## ZnTe in F-43m, in tension along [111], other stresses relaxed
RPBE results
true stress σ at a tensile strain of 1%: 0.66 GPa
true stress σ at a tensile strain of 2.5%: 1.63 GPa
true stress σ at a tensile strain of 5%: 3.08 GPa
true stress σ at a tensile strain of 7.5%: 4.27 GPa
true stress σ at a tensile strain of 10%: 5.03 GPa
true stress σ at a tensile strain of 11.2%: 5.13 GPa

## B on Si's site with added H near the interface of pseudomorphic Si0.75Ge0.25 on Si(001), z = 7.6 Å into Si0.75Ge0.25, with z = 0 at interface 1
HSE06 results
remark: one site in one model; not checked against measurements
energy released on binding a free H atom when E_F lies at the top of the Si0.75Ge0.25 valence band: 2.02 eV
energy released on binding a free H atom with the Fermi level in the middle of the Si0.75Ge0.25 band gap: 1.56 eV
H removal energy referenced to the free atom at E_F = E_v + E_g of Si0.75Ge0.25 (positive if bound): 1.11 eV

## amorphous In-Zn oxide (In:Zn = 1:2), Zn atom (bonded to 4 O; 3.36 Å from the defect) at interstitial H (charge -1; as a hydroxyl; nearest metals Zn at 2.7 Å, In at 2.7 Å, Zn at 2.8 Å, Zn at 3.1 Å and Zn at 3.1 Å)
r2SCAN results
remark: not checked against measurements; a learned potential made the glass; it may ionize in a larger cell; metals trap two of the electrons, and in HSE06 such forms are almost never as stable as charge +1; includes a lasting rearrangement of the glass; without the cell's charged background, about 0.2 eV higher per unit of positive charge; with the core hole its sign may differ
Zn 1s XPS binding energy shift (initial-state approximation) referenced to the mean of all Zn sites in the defect-free film: -0.12 eV
initial-state contribution to the Zn 1s binding energy shift, referenced to the same atom with no defect present: -0.13 eV

## α-cristobalite SiO2(101) surface with 4.9 single silanol groups per nm², band of the O-H stretch of weakly hydrogen-bonded OH bonded to Si (3 modes per cell) at the reacting site after the step O-SiMe3* + Al2Me6 → O-Al2Me5* + SiMe4 (earlier: SiMe3(NMe2) binds at O-H and loses NMe2 as HNMe2), 1.6 nm² surface cell
rev-vdW-DF2 results
remark: such values missed their lab check in r2SCAN+rVV10; the product may have lower forms
intensity-weighted ⟨ν̃_harm⟩: 3589 1/cm

## C(100)-(2×1):H diamond with one H per dimer C, etch step (*C)2(*CH)CH + HCl(g) → (*C)2CHCl + *CH2 (HCl breaking the C-C dimer bond), cell area 1.01 nm²
r²SCAN+rVV10 results
remark: charges from the smooth valence density
q_Bader summed over the atoms from the gas (adsorbed product state): -0.30 e

## amorphous InGaZnO4 with a surface OH density of 6.9 nm⁻², gain peak (mostly the O-H stretch of weakly hydrogen-bonded OH bonded to two Zn) in the infrared difference spectrum (after less before, reacting groups only, field normal to the surface, 20 cm-1 line width) of the step O-H* + O-AlCl2* → (O)2AlCl* + HCl (earlier: AlCl3 monomer binds at O-H and loses Cl as HCl), 1.2 nm² surface cell
r²SCAN+rVV10 results
remark: such values missed their lab check in r2SCAN+rVV10; one small patch, and a learned potential made the glass; other bonds also changed, which the equation doesn't show; the product may have lower forms
harmonic frequency: 3638 1/cm

## Al(Me-amd)Cl2 adsorbed on Al/Ru-terminated RuAl(110), Me-amd: N,N'-dimethylacetamidinate
rev-vdW-DF2 results
shortest adsorbate-to-substrate Al–Ru bond distance: 2.54 Å
nearest-neighbour distance from adsorbate Al to surface Al: 3.00 Å
shortest adsorbate-to-substrate N–Al bond distance: 2.17 Å
shortest adsorbate-to-substrate N–Ru bond distance: 2.28 Å
shortest adsorbate-to-substrate H–Ru bond distance: 1.96 Å
shortest adsorbate-to-substrate Cl–Ru bond distance: 2.53 Å

## decomposition of surface-bound N₂H₄ to surface-bound NH₂NH and H on Ir(111) with 2.9 coadsorbed CH₂CHCH₂ per nm², surface cell area 1.03 nm²
rev-vdW-DF2 results
remark: not checked against measurements; the layer rearranges into a higher form than its reference, and a lower one may exist
Δ_rE for separately adsorbed species: -0.41 eV

## Ta2AlC in #194, Cd diffusing by the vacancy mechanism, substitutional on the Al site, paired with V_Al
r2SCAN results
magnetic moment of Cd at the transition state: 0 Bohr magnetons
relaxation volume at the saddle point: 6.1 Å3
shortest Cd-Ta interatomic distance at the saddle point: 2.85 Å
shortest Cd-Al interatomic distance at the saddle point: 2.96 Å

## adsorbed HI on Ru(0001) (cyclopentadienyl precoverage 1.9 nm⁻²), supercell area of 1.59 nm²
rev-vdW-DF2 results
remark: this method missed its lab check on clean surfaces; an adsorbed state may be short-lived; the clean surface's cell may differ in width
change in adsorption energy relative to the clean surface (positive = weaker binding): 0.06 eV

## an antiparallel bilayer of CdI2-type ZnBr2 on SnS2 sliding from AbC AcB to AbC BaC stacking, sites lettered from the bottom, anions in capitals, strained to a common lattice
r²SCAN+rVV10 results
remark: not checked against measurements; the shear stress is rough
peak shear stress τ_max, sliding from the AbC AcB stacking: 265 MPa

## monoclinic zirconia in #14, Cl-H pair (Cl_O–H_i), charge +1, spin 1/2, on the O site with 3 Zr at a mean 2.09 Å, about C1 symmetry, nucleus: O with 4 Zr at 2.14 to 2.27 Å, 2.2 Å from the atom with the most spin
HSE06 results
remark: this charge is never the stable one
¹⁷O HFC principal value A_ii (lowest in magnitude): -3.34 MHz
oxygen-17 hyperfine interaction tensor eigenvalue with the middle absolute value: 4.25 MHz
¹⁷O principal hyperfine coupling constant (largest in magnitude): 5.94 MHz
core spin-polarisation contribution to A_iso(¹⁷O): 0.82 MHz

## amorphous Ga-Zn oxide (Ga:Zn = 1:1), Ga atom (bonded to 4 O; 3.40 Å from the defect) at interstitial H (charge -1; as H on metal; nearest metals Zn at 1.6 Å, Zn at 1.8 Å, Ga at 3.1 Å, Ga at 3.1 Å and Zn at 3.3 Å)
HSE06 on r²SCAN geometries results
remark: such values missed their lab check; a learned potential made the glass; usually not the lowest form at this charge
C_Q(⁷¹Ga): 21.9 MHz

## interfacial Ru in the Ir(111)/bcc-Ta(110) coincidence-lattice supercell, solute on the most compressed Ir site, 1 solute per 0.77 nm², 6:5 surface-cell match, 19.5° rotation, Ta strained 0.8% and -1.3%
r2SCAN results
remark: not checked against measurements; an idealized interface, with no sites tried inside the Ta
E_seg vs. substitutional solute in bulk Ir (E_seg < 0: segregation favored): 0.05 eV

## tetragonal strontium titanate in #140, Ti-site Os (Os_Ti), charge -1, spin 1/2, about C4h symmetry, nucleus: O with 1 Ti at 1.85 Å, 1 Os at 2.02 Å and 4 Sr at 2.77 to 2.80 Å, 2.02 Å from the atom with the most spin, mean of 2 alike
DD-PBE0 on HSE06 geometries results
remark: some of the distortion may be the host's own
isotropic hyperfine parameter a for ¹⁷O: -0.64 MHz
¹⁷O anisotropic HFCC A_aniso (A∥ = A_iso + 2A_aniso): 0.92 MHz
e²qQ/h for ¹⁷O: -2.91 MHz
atomic spin population (Voronoi partitioning): 0.009 electrons

## PtF6* + Si(CH3)3* → PtF5* + SiF(CH3)3* on Pt(111)
optB88-vdW//rev-vdW-DF2 results
remark: this method puts whole depositions too far uphill
Δ_rE for separately adsorbed species: -1.32 eV

## reaction Al(iPr-amd)I2* → AlI2* + iPr-amd* on Al/Cu-terminated θ-CuAl2(101), iPr-amd: N,N'-diisopropylacetamidinate
optB88-vdW//rev-vdW-DF2 results
remark: the same calculation in rev-vdW-DF2 missed its lab check
activation barrier relative to the adsorbed reactant: 0.30 eV
transition-state energy relative to the gas-phase reactant: -1.16 eV

## amorphous oxide with a metal composition of In:Ga:Zn = 2:1:3, Zn atom (bonded to 4 O at 1.96 to 2.07 Å), quenched structure 3, no defects
HSE06 on r²SCAN geometries results
remark: such values missed their lab check; a learned potential made the glass
C_Q (e²qQ/h) of ⁶⁷Zn: 18.9 MHz

## (111)B-oriented InAs with a clean 2×2 surface, reaction Ga(CH3)3(g) → Ga(CH3)2* + CH3* (dissociative adsorption) at two atoms of one trimer (bare As and bare As), 1.92 nm² supercell
r²SCAN+rVV10 results
remark: other bonds change too
ZPE correction to the reaction energy, separated reactants → product: 0.07 eV

## N on O's site near the interface of amorphous HfO2 on amorphous InGaZn4O7, 0.7 Å into the amorphous HfO2 from interface 2, at a site bonded to 3 Hf
r2SCAN results
remark: one site in one model; a metastable level in HSE06; the same calculation in HSE06 missed its lab check
thermodynamic transition level ε(0/-1) relative to the valence band maximum of amorphous InGaZn4O7: 1.26 eV

## In-Ga-O in the amorphous phase (In:Ga at. ratio 1:2), In atom (neighbours O at 2.02, 2.07, 2.10, 2.20 and 2.30 Å; nearest metal Ga at 3.01 Å; 2.72 Å from the defect) at an O vacancy (charge +2; the missing O was bonded to 3 In and 1 Ga; nearest metals Ga at 2.3 Å, In at 2.3 Å, In at 2.4 Å, In at 2.7 Å and Ga at 2.9 Å)
r2SCAN results
remark: such values missed their lab check, which had only other elements; a learned potential made the glass; the sign means little, as η is near 1
¹¹⁵In quadrupole coupling C_Q (eQV_zz/h): 351 MHz
electric field gradient asymmetry parameter: 0.91

## BP (boron phosphide) in #216, substitutional Mn on the B site at the P-core 30° Shockley partial, Burgers vector 1/6⟨112⟩, line along ⟨110⟩, glide plane (111), core structure: glide set, with its core atoms paired along the line, one defect per 12.8 Å of line
HSE06 on r²SCAN geometries results
remark: not checked against measurements
ground-state charge of the core-segregated defect with E_F at the middle of the band gap: 0.00 e
ground-state charge of the defect in bulk material away from the dislocation, E_F at the middle of the band gap: -1 e
charge transition level ε(0/-2) at the dislocation core, relative to the bulk VBM: 1.10 eV
charge transition level ε(+2/0) in the bulk, relative to the VBM: 0.05 eV
charge transition level ε(0/-1) in the bulk, relative to the VBM: 0.93 eV

## HfO2 (hafnium oxide) in #29, Hf-site In (In_Hf), charge -2, spin 1/2, about C1 symmetry, nucleus: O with 3 Hf at 2.08 to 2.17 Å, 2.53 Å from the atom with the most spin
HSE06 results
remark: this charge is never the stable one; the electron may be partly the host's own; the sign means little, as η is near 1
e²qQ/h for ¹⁷O: -1.32 MHz
asymmetry parameter η: 0.91

## Mo (molybdenum) in #229, (100) cleavage through a layer of substitutional P on Mo sites, 2.52 P atoms/nm² (1 per 4 primitive surface cells), charge-neutral supercell, cleaved between atomic layers 1.58 Å apart
PBEsol on rescaled r²SCAN geometries results
remark: the same calculation in r2SCAN missed its lab check; may be of another magnetic state
change in relaxed ideal work of fracture per P atom (energy at the new surface minus that in the bulk, negative if embrittling): -1.99 eV
relative change in relaxed work of separation with respect to the pure crystal: -11.5 %